Simulation summary

r²SCAN+rVV10 gives Bi₅Ba₈At (I4̄) an average atomic basin volume of barium from Bader analysis of 31.6 Å3, an average atomic basin volume of bismuth from Bader analysis of 58.8 Å3 and an average atomic basin volume of astatine from Bader analysis of 55.5 Å3.

r²SCAN gives V₂BaP₂ (I4/mmm) an average atomic basin volume of barium from Bader analysis of 25.5 Å3, an average atomic basin volume of vanadium from Bader analysis of 11.8 Å3 and an average atomic basin volume of phosphorus from Bader analysis of 26.0 Å3.

r²SCAN gives BiRuAs (P2₁/c) an average atomic basin volume of ruthenium from Bader analysis of 17.9 Å3, an average atomic basin volume of bismuth from Bader analysis of 25.6 Å3 and an average atomic basin volume of arsenic from Bader analysis of 20.2 Å3.

r²SCAN+rVV10 predicts that Ag5Cl7 (P-1) has an average atomic basin volume of silver from Bader analysis of 18.0 Å3 and an average atomic basin volume of chlorine from Bader analysis of 24.1 Å3.

r²SCAN+U+rVV10 gives MnCaCsCl₆ (C2) an average atomic basin volume of cesium from Bader analysis of 39.0 Å3, an average atomic basin volume of calcium from Bader analysis of 13.2 Å3, an average atomic basin volume of manganese from Bader analysis of 9.6 Å3 and an average atomic basin volume of chlorine from Bader analysis of 33.1 Å3.

r²SCAN+rVV10 predicts that ilmenite-type SnTiO₃ (R3̄) has an average atomic basin volume of titanium from Bader analysis of 6.7 Å3, an average atomic basin volume of tin from Bader analysis of 26.3 Å3 and an average atomic basin volume of oxygen from Bader analysis of 14.0 Å3.

r²SCAN gives K₂NHS₂O₇ (P2₁/c) an average atomic basin volume of potassium from Bader analysis of 20.1 Å3, an average atomic basin volume of nitrogen from Bader analysis of 13.9 Å3, an average atomic basin volume of hydrogen from Bader analysis of 2.9 Å3, an average atomic basin volume of sulfur from Bader analysis of 4.0 Å3 and an average atomic basin volume of oxygen from Bader analysis of 17.4 Å3.

r²SCAN predicts that InAu₈Ag₄ (Pmm2) has an average atomic basin volume of silver from Bader analysis of 16.6 Å3, an average atomic basin volume of gold from Bader analysis of 19.2 Å3 and an average atomic basin volume of indium from Bader analysis of 22.2 Å3.

r²SCAN gives ZnFe₄Y (F4̄3m) an average atomic basin volume of yttrium from Bader analysis of 14.1 Å3, an average atomic basin volume of iron from Bader analysis of 14.8 Å3 and an average atomic basin volume of zinc from Bader analysis of 16.1 Å3.

r²SCAN predicts that BaCuSF (barium copper sulfur fluoride) (P4/nmm) has an average atomic basin volume of barium from Bader analysis of 23.6 Å3, an average atomic basin volume of copper from Bader analysis of 13.1 Å3, an average atomic basin volume of sulfur from Bader analysis of 24.8 Å3 and an average atomic basin volume of fluorine from Bader analysis of 14.4 Å3.

r²SCAN gives Zn₂Cu₃La (Cmmm) an average atomic basin volume of lanthanum from Bader analysis of 21.7 Å3, an average atomic basin volume of copper from Bader analysis of 15.1 Å3 and an average atomic basin volume of zinc from Bader analysis of 15.9 Å3.

r²SCAN predicts that Sr2PdRhO6 (C2/m) has an average atomic basin volume of strontium from Bader analysis of 16.0 Å3, an average atomic basin volume of palladium from Bader analysis of 16.1 Å3, an average atomic basin volume of rhodium from Bader analysis of 10.0 Å3 and an average atomic basin volume of oxygen from Bader analysis of 12.7 Å3.

r²SCAN gives Ru₂Sc₃Li (P4/mmm) an average atomic basin volume of lithium from Bader analysis of 4.4 Å3, an average atomic basin volume of scandium from Bader analysis of 16.8 Å3 and an average atomic basin volume of ruthenium from Bader analysis of 29.0 Å3.

r²SCAN+rVV10 gives TlBaPaS4 (I4mm) an average atomic basin volume of thallium from Bader analysis of 33.7 Å3, an average atomic basin volume of barium from Bader analysis of 29.6 Å3, an average atomic basin volume of protactinium from Bader analysis of 18.0 Å3 and an average atomic basin volume of sulfur from Bader analysis of 33.0 Å3.

r²SCAN+U predicts that ScCuKF₆ (C2) has an average atomic basin volume of potassium from Bader analysis of 20.6 Å3, an average atomic basin volume of copper from Bader analysis of 9.2 Å3, an average atomic basin volume of scandium from Bader analysis of 8.2 Å3 and an average atomic basin volume of fluorine from Bader analysis of 16.6 Å3.

r²SCAN+rVV10 predicts that MgBi₂F₁₂ (P1̄) has an average atomic basin volume of bismuth from Bader analysis of 11.6 Å3, an average atomic basin volume of magnesium from Bader analysis of 4.5 Å3 and an average atomic basin volume of fluorine from Bader analysis of 14.2 Å3.